Simulation summary

At the DFT-r2SCAN level, ordered Sr₂Zn₀.₅Cd₀.₅Ge₂OS₆ (space group P4̄) shows a mean high-frequency relative permittivity of 4.460, an isotropically averaged refractive index n(λ → ∞) of 2.112 and an optical birefringence (extraordinary minus ordinary) of 0.079. According to vdW-DF-cx, the Laᵢ⁰ defect in AuLaSi (space group P6₃/mmc) (relative to the pure elements, supercell of 24 atoms) (remark: doubtful: it includes the strain energy of another functional's geometry) has a formation energy E_f of 1.69 eV. At the DFT-r2SCAN level, the (11-20) surface of Mo2C (space group R-3m) (5.9 Å film) shows a mean NN distance of 2.021 angstrom, a distance between the top and bottom atomic planes of the slab of 4.403 angstrom and a separation of the closest pair of atoms of 1.966 angstrom. According to DFT-r2SCAN, the AlPd₂Ti₂Sb (110) surface (space group I4̄2d) (8.5 Å thick) has a mean NN distance of 2.535 angstrom, a distance between the top and bottom atomic planes of the slab of 6.896 angstrom and a separation of the closest pair of atoms of 2.490 angstrom. At the rSCAN level, Hf4MoWPb2 (space group P4/mmm) shows a theoretical E_gap of 0.00 eV. At the DFT-PBEsol level, ordered Zr₀.₅Ti₀.₅N (space group C2/m) shows a DOS near EF (about ±0.2 eV) of 0.396 states/eV per atom. According to BEEF-vdW, Hf2TaSe3Te3 (space group P1) has a DOS near EF (about ±0.4 eV) of 0.407 states/eV per atom. According to DFT-HSE06, Bi substituting for Se (site 2 of 3) in Pb2Sn2SSe3 (space group P4mm) (1 in 12) has a theoretical ε(lowest unoccupied) − ε(highest occupied) of 0.000 eV. According to DFT-r2SCAN, Cu₄BaSe₃ (space group Cmcm) has a theoretical ε(lowest unoccupied) − ε(highest occupied) of 0.089 eV. According to DFT-PBEsol, Zn₅Sc₂Lu₄Si (space group Cm) has a formation energy per atom of -0.41 eV per atom. At the DFT-PBEsol level, the Rh_Sc⁰ defect in Rh₃ScC (space group Pm3̄m) (periodic cell with 35 atoms) (remark: doubtful: the moment doesn't fit the electron count, so bands are partly filled on this k-mesh) shows a total spin magnetic moment of the cell of 3.025 Bohr magnetons and a maximum site-projected spin moment of 1.427 Bohr magnetons. At the HSE12s level, Al₂B₄SbPAs₄ (space group Cm) shows a theoretical E_gap of 0.79 eV. At the BLYP level, the (110) surface of MgSc2Ir (space group Fm-3m) (4.7 Å film) (remark: doubtful: it includes the strain energy of another functional's geometry) shows a specific surface energy of 0.91 J m⁻². At the DFT-HSE06 level, S substituting for Se (3-fold site) in a sheet of Bi2Sb2Se3Te3 (1 in 6) (remark: doubtful) shows an electron affinity (EA) of 4.92 eV. According to DFT-PBEsol, the NaCl-type uranium antimonide (001) surface (9.1 Å thick) has a workfunction of 3.73 eV. At the EAM (force field) level, the MoW₄Ta₃ (110) surface (space group P4/mmm) (4.5 Å thick) shows a specific surface energy of 2.21 J m⁻². According to DFT-r2SCAN, Ni₃Pt₃Co (space group Cm) has a lattice constant a of 4.608 angstrom, a b of 2.665 angstrom, a c-axis length of 14.92 angstrom, a density of 14.96 g/cc, a mean NN distance of 2.519 angstrom and an average distance from Co to its 12 nearest neighbors of 2.598 angstrom. According to DFT-r2SCAN, Al substituting for Be in BeHgS2 (space group P-4m2) (1 in 8) has a substitution energy of 0.63 eV. According to DFT-HSE06, the (001) surface of RhNbO4 (space group P2/c) (12.8 Å film) has a theoretical E_gap of 1.84 eV. According to DFT-HSE06, the HfInAgS₃ (010) surface (space group Cmcm) (15.0 Å thick) has an electron affinity (EA) of 4.28 eV. At the LDA (VWN) level, BiSn₂Ag₁₂Sb (space group I4/mmm) (remark: doubtful: it includes the strain energy of another functional's geometry) shows an enthalpy of mixing ΔH_mix from the P4/mmm end members Ag₆SnSb and Ag₆SnBi of 1.015 meV/atom. According to r²SCAN+SOC, In₂ZnIr (space group P6₃/mmc) has a DOS near EF (about ±0.2 eV) of 0.222 states/eV per atom. According to r²SCAN+D3(BJ)-ATM+SOC, the Sr_Nb defect in 211 MAX phase AlNb₂C (1 out of 16) (remark: doubtful: it includes the strain energy of another functional's geometry) has a substitution energy of 3.95 eV. According to DFT-HSE06, the (11-20) surface of Eu2PI (space group R-3m) (6.4 Å film) has a maximum site-projected spin moment of 6.933 Bohr magnetons.